* C49-TiSi2 deposited on cadmium sulfide (0001): r2SCAN with HSE06 band edges (remark: this method failed a lab check: a barrier's change between two contacts on one III–V crystal; this method failed a lab check: a barrier's change between two nitrides or other such compounds on Si or Ge) electron barrier 0.11 eV, hole barrier 2.05 eV